DFT results

| compound | space group | theory | result |
|---|---|---|---|
| In$_{5}$Nb$_{4}$Ni$_{2}$ | P2/m, monoclinic | DFT (r2SCAN) | Bader volume averaged over Nb sites 16.6 Å3; Bader volume averaged over Ni sites 14.1 Å3; Bader volume averaged over In sites 21.3 Å3 |
| Sc8RuIr2 | C2/m | DFT (r2SCAN) | atomic volume 20.2 Å3/atom |